Nb2Ge (P-62m) | DFT (r2SCAN) | E_f: -0.4 eV per atom